Calculated properties

PET-OMAD-S+D3(BJ) (machine-learned potential) predicts that Sn3S5Se (space group P31m, No. 157) (-0.75% biaxial strain in the (0001) plane) has a cell volume per atom of 21 A^3/atom.

LDA predicts that BiTeF (space group P3m1, No. 156) has a computed smallest valence-to-conduction band gap at the same k-point of 1.125 eV.

r2SCAN gives AgGa3As2Se2 (space group P-4m2, No. 115) a cell volume per atom of 24 A^3/atom.

GLLB-SC gives NbRhSn (space group F-43m) (+0.75% uniaxial strain along [111]) a computed band gap Eg of 1.3 eV.

MS0 gives Cs3AgO2 (space group Ibam, No. 72) (remark: doubtful) a mh* (harmonic average over directions) of 2.981 m₀.

r2SCAN predicts that Ag2CdZrS4 (space group I-42m, No. 121) has a mh* (harmonic average over directions) of 1.524 m₀.

B1WC gives Mg2Ga2Se3Te2 (space group P-3m1) a computed band gap Eg of 1.9 eV.

SOGGA gives Ru2CoAl4 (space group R-3m) (-2% uniaxial strain along [11-20]) a cell volume per atom of 14 A^3/atom.